Computed values

BePRb (Pmn2_1) by r²SCAN+rVV10 => formation energy from the elements -0.43 eV per atom
C2TaW (P6_3/mmc) by DFT (r2SCAN) => formation energy from the elements -0.24 eV per atom
AgCl2InO (Pmmn) by r²SCAN+rVV10 => formation energy from the elements -1.28 eV per atom
Fe2O4Ti (I4_1/a) by r²SCAN+U => formation energy from the elements -2.25 eV per atom; vs experiment: Fe2O4Ti (ulvöspinel, Fd-3m): formation enthalpy = -1493.8 kJ/mol, or -2.2117 eV/atom (298.15 K)